formula, system, functional, lowest Wiberg bond order from Mg to the ligand's carbonyl O, highest Wiberg bond order from Mg to the ligand's carbonyl O, Mg–OH Wiberg bond index, WBI(Mg–OH₂)
[Mg(C₅H₇O₂)(OH)(H₂O)₃] (solvent: water), "octahedral, singlet, ligand bound by 2 carbonyl O; ligand, in any protonation state: acetylacetonate", ωB97M-V/SMD//B3LYP-D4 with no outer waters, 0.10, 0.11, 0.14, 0.08